Computed values

At the LDA level, the (10-10) surface of Ta2NbC3 (P-3m1) (10.8 Å film) shows a surface energy γ of 3.9 J/m².
At the PBE level, a (112̄0)-oriented rhombohedral CdLi₄P₂ surface (R3̄m) (4.4 Å thin film) shows a surface energy γ of 0.4 J/m².